DFT results

At the r²SCAN level, Si: the Si(001) surface with 3 F added, structure ede219 shows an E − E_start of -2.16 eV.